DFT results

Formula; Space group; System; Functional; Remark; Result
Ru2LaP2; I4/mmm; -; r2SCAN+rVV10; -; density of states within about 0.2 eV of the Fermi level 0.454 states/eV per atom
WGeSi; Cmcm; -; GGA-PBEsol; -; density of states within about 0.2 eV of the Fermi level 0.163 states/eV per atom
gold; Fm-3m; -; GGA-PBE; -; "density of states within about 0.2 eV of the Fermi level 0.292 states/eV per atom; mean Fermi velocity 13.27 10⁵ m/s"
In4Au; Ccce; (001) surface plane, 6.4 Å film; GGA-PBEsol; -; density of states within about 0.2 eV of the Fermi level 0.540 states/eV per atom
MoW2Si6; C2/m; (110) surface plane, 8.5 Å film; GGA-PBEsol; -; density of states within about 0.2 eV of the Fermi level 0.383 states/eV per atom
MnCoN2; R3m; (11-20) surface plane, 8.9 Å film; GGA-PBEsol; doubtful; density of states within about 0.2 eV of the Fermi level 0.577 states/eV per atom
NiRu2; P-3m1; (11-20) surface plane, 3.9 Å film; AM05; -; density of states within about 0.2 eV of the Fermi level 1.387 states/eV per atom
ZrNiSi2; Pmn21; -; GGA-PBEsol; -; density of states within about 0.2 eV of the Fermi level 0.293 states/eV per atom